Calculated properties

HSE06 hybrid DFT predicts that MnAl₂SnO₆ (R3) has a bulk modulus of 198 GPa.

r2SCAN meta-GGA gives Ir3Ni (P4/mmm) a mean density of states in a window of roughly ±0.2 eV centred on EF of 1.024 states/eV per atom and an average band velocity magnitude at EF of 4.489 10⁵ m/s.

rev-vdW-DF2 gives a two-dimensional structure of ordered HfSe₀.₇₅Te₁.₂₅ an E_vac − EF of 4.91 eV.

r2SCAN meta-GGA predicts that Lu₆P₃As₂Bi (C2/m) has a theoretical density of 9.009 g/cm^3, a mean nearest-neighbour (NN) spacing of 2.776 Å, an a-axis lattice constant of 17.57 Å, a lattice parameter b of 4.003 Å, a lattice constant c of 8.094 Å and a conventional-cell β of 103.5 °.

PET-OMat-S (machine-learned potential) predicts that Y₃Ru₂Zn₄ (C2/m) has an E_form of -0.33 eV per atom.

BLYP gives FeSnPb (Ima2) (spins alternating (001) planes) a mean density of states in a window of roughly ±0.4 eV centred on EF of 0.673 states/eV per atom and a largest local spin magnetic moment μ_spin of 2.172 Bohr magnetons.

DFT (PBEsol) predicts that In4B2As5Sb (P3m1) has a bulk modulus of 61 GPa.

DFT (PBEsol) predicts that La₆IrO₁₂ (R-3) (+1% biaxial strain in the (0001) plane) has a largest local spin magnetic moment μ_spin of 1.529 Bohr magnetons, a median optical excitation energy of 6.006 eV, a strain-induced change in total energy of 1.978 meV atom⁻¹ and an average in-plane stress (tensile positive) of 2.186 GPa.